compound	system	method	remark	result
H_i in a-In-Ga-Mg-O (In:Ga:Mg = 1:1:1)	mean over O[2Ga+2Mg] environments	DFT (r2SCAN)	a learned potential made the glass; not checked against measurements	energy relative to the average O site, charge +1 0.27 eV
bare w-ZnO(10-10)	ordered monolayer of the alcohol C10H5F17O (R-OH → RO* + H*, R = 1H,1H,2H,2H-perfluorodecyl, H* on a surface anion)	BEEF-vdW on rev-vdW-DF2 geometries	this kind of calculation missed its lab check; at one density or more, protons moved, so the layer isn't quite the equation's product	grafting density giving the lowest per-molecule energy (of 1.99, 2.39 and 2.98) 1.99 molecules/nm²
hydrogenated amorphous silicon carbonitride (SiCN:H) with 21% H (modelled as Si46N32C26H28)	reaction Si-N + H2 → Si-H + H-N of one molecule with one Si-N bond, at one 1.74 Å bond picked as typical, with the attacked Si bonded to 2 N and 2 C, and the leaving N to 3 Si at angles of 90° and 129° to the bond	PBE0-D3(BJ) on r²SCAN+rVV10 geometries	the same calculation in r2SCAN+rVV10 missed its lab check on reaction energies; the glass is a bond-switching model; other bonds change too; this glass's gap and easiest reactions may be those of defects; the attacked bond doesn't fully break	reaction energy relative to the gas-phase molecule and the pristine glass (negative = exothermic) 1.35 eV
adsorbate-free W2N(001) (tetragonal, β-Mo2N prototype)	ordered monolayer of the amine C8H19N (R-NH2 → RNH2*, R = octyl), molecular coverage 3.64 nm⁻², 2 per periodic cell	r²SCAN+rVV10 on rev-vdW-DF2 geometries	this kind of calculation missed its lab check; such changes were mostly too negative	work function change upon coating -2.21 eV
a bilayer of GaSe-type In2SSe (S-In-In-Se from the bottom) sliding from AbbA BccB to AbbA CaaC stacking	sites lettered from the bottom, anions in capitals	optB86b-vdW	not checked against measurements	lattice constant (fixed at the monolayer value) 3.945 Å; electrostatic potential step change (top − bottom, in vacuum) -5.9 mV; switchable 2D polarization (half the absolute change in out-of-plane dipole moment per unit area) 0.026 pC/m
conversion of cyclo[CH2CH2CHCHCH] to cyclopentadiene and atomic hydrogen (all species adsorbed) on the aluminum/ruthenium-terminated (110) plane of RuAl	-	harmonic transition-state theory on optB88-vdW//rev-vdW-DF2	the same calculation in rev-vdW-DF2 missed its lab check on barriers	log10 of the forward rate constant in s⁻¹ at 200 °C 11.8; log10 of the forward rate constant in s⁻¹ at 300 °C 12.0; log10 of the forward rate constant in s⁻¹ at 400 °C 12.1; log10 of the site-normalized backward rate constant in s⁻¹ at unit coverages, 300 °C 7.3
Si0.5Ge0.5(100)-(2×1) slab with every dimer atom bonded to a single F	etch step F(g) → F (on its neighbour Ge), with none of the surface's bonds parted, though Ge-Ge is stretched to 3.0 Å (the first reaction of F• near the Si-Ge back bond of (*Ge)2(*GeF)SiF), near the site: one Ge atom starts bonded to Si at 2.38, Ge at 2.44, Ge at 2.45, Ge at 2.45 Å, 1.22 nm² cell	RPBE//r²SCAN+rVV10	not checked against measurements; its electronic state is in doubt; one random arrangement of the alloy	ΔE from the separated reactants to the product -2.77 eV
aqueous cleavage of the Si-H bond in SiH(NH2)2-H (cluster model of H-rich nitride or polysilazane) by HF2⁻	with 3 extra explicit water molecules and 1 M etchant, via an associative route	ωB97M-V/C-PCM//B3LYP-D4	this method missed its lab check	Gibbs free energy of association of the separated reactants into the reactant complex at 25 °C 41.7 kJ mol⁻¹; free energy of the Si–F bond-forming transition state TS1 relative to the isolated reactants at 25 °C 51.2 kJ mol⁻¹; Gibbs free energy of the first intermediate (adduct) relative to the separated reactants at 25 °C -15.2 kJ mol⁻¹; G(TS2) − G(separated reactants) at 25 °C (TS2: Si–O formation + 2 H transfers) 42.6 kJ mol⁻¹; G(INT2, adduct) − G(separated reactants) at 25 °C -36.3 kJ mol⁻¹; G_rel of the 3rd TS (Si-H bond-breaking step, T = 25 °C, zero at isolated reactants) 53.4 kJ mol⁻¹
cleavage of the Ti–O bond of Ti(OH)3–OSi(OH)3, a molecular model of titanium silicate, by H2O2 in aqueous solution with retention of the O–O linkage	explicit solvation by 3 further H2O, 1 mol dm⁻³ etchant, mechanism in which the metal first coordinates the new ligand	LC-ωPBE-D3(BJ)/SMD//B3LYP-D4	this method missed its lab check; the change with temperature is unreliable; the metal has fewer neighbors than in many solids, so may react far more easily than its film; the metal may hold too few waters; ωB97M-V's barriers on metals are below measured ones; forms with a further bridge, which can be much lower, were left out	log10 of the reaction rate per bond in 1/s from the Eyring equation at 80 °C with 1 M etchant 6.4
an O vacancy with added 2 F near the interface of SiO2 on Si0.75Ge0.25(001) strained to Si	0.4 Å into the amorphous SiO2 from interface 1	hybrid DFT (HSE06)	one site in one model	M_tot (spin) for charge state 0 0.00 μB
N on O's site near the interface of amorphous SiO2 on amorphous InGaZnO4	1.3 Å into the amorphous SiO2 from interface 1	TASK	one site in one model; shallow levels aren't counted	equilibrium charge state for E_F = E_VBM of a-InGaZnO4 0.00 e; equilibrium charge state at E_F = E_C in a-InGaZnO4 -1 e
SiO2(101) surface (α-cristobalite) bearing 4.9 OH/nm² as single silanols	reaction Cr(CO)6 → Cr(CO)5* + CO (neutral ligand's displacement), 1.63 nm² simulation cell	transition-state theory on rev-vdW-DF2//r²SCAN+rVV10	not checked against measurements	log₁₀ of the first-order rate constant for reaction from the adsorbed state, in s⁻¹, at 300 °C -0.5; log₁₀ of the first-order rate constant for reaction from the adsorbed state, in s⁻¹, at 400 °C 1.6